Formula	Symmetry	Case	Method	Remark	Result
TiVW	P4/nmm, no. 129	(100)-oriented surface, d_slab = 9.3 Å	r²SCAN+SOC	-	density of electronic states g(E) within roughly 0.2 eV on either side of the Fermi level 1.089 states/eV per atom
AsP2S6	P-31m, no. 162	-	vdW-DF3-opt1	-	ΔEf -0.2 eV/atom
Mg2Zr3O8	C2/m, no. 12	-	r²SCAN	-	calculated largest gap near EF 4.377 eV; calculated energy separation between the highest filled and lowest empty states 4.377 eV
InNbO4	P2/c	Ag substituting for In, 25% Ag	HSE06	-	unit-cell parameter a 4.828 Å; b lattice parameter 5.792 Å; cell parameter along the c axis 5.145 Å; change in cell volume per atom -0.201 %
VGa2O4	Imma, no. 74	Hf on the vanadium site, 1/4 substitution	HSE06	-	density of electronic states g(E) within roughly 0.4 eV on either side of the Fermi level 0.032 states/eV per atom; spin polarisation near the Fermi level 2.87 %; total magnetization of the cell 2.999 Bohr magnetons; maximum local spin moment 2.302 Bohr magnetons
W2TiVO8	Imm2, no. 44	(010)-oriented surface, d_slab = 10.1 Å	r²SCAN	doubtful	E_vac − EF 4.7 eV
Sc5GaTe4	I4/m	-	r²SCAN	-	unit-cell parameter a 9.245 Å; cell parameter along the c axis 5.806 Å
ordered Hf0.6Ti0.4S2	C2/m, no. 12	two-dimensional structure, 2 layers thick	rVV10	-	IP 6.3 eV
HfPd6In	P4/mmm, no. 123	-	HSE06	-	density of electronic states g(E) within roughly 0.4 eV on either side of the Fermi level 0.207 states/eV per atom
ordered In0.5Ga1.5NAs	Cm, no. 8	(010)-oriented surface, d_slab = 7.2 Å	r²SCAN+D3(BJ)	-	γ_surf 0.1 J/m2
hexagonal gallium telluride	P6_3/mmc, no. 194	Na on the Te site, 1/16 substitution	vdW-DF3-opt1	-	calculated energy separation between the highest filled and lowest empty states 0.000 eV
Pd2Sn4Sb	R-3m	(0001) surface, 9.5 Å film	r²SCAN+SOC	-	E_vac − EF 4.3 eV
CoNi2Te2	Ibam, no. 72	(110)-oriented surface, d_slab = 10.3 Å	HISS	-	calculated electronic band gap 0.0 eV
TaNb2Mo2Si10	Fmmm, no. 69	neutral Nb vacancy defect, 45-atom host supercell, chemical potentials taken from the elemental phases	PET-OMat-S (machine-learned potential)	-	defect formation energy 4.2 eV
alpha-Cs2CdI4	P21/m	In substituting for Cd, 1 in 4	GGA-PBEsol	-	ΔE_sub 1.0 eV
WPtCu	P4/nmm, no. 129	neutral Pt vacancy defect, 54-atom host supercell	r²SCAN	-	density of electronic states g(E) within roughly 0.4 eV on either side of the Fermi level 0.403 states/eV per atom